Simulation summary

monoclinic Sr2Pd in C2/m; r2SCAN+rVV10; vertical distance between the top and bottom atoms of a layer: 3.54 Å; center-to-center distance between adjacent layers in the bulk: 6.96 Å; closest interlayer contact distance: 4.31 Å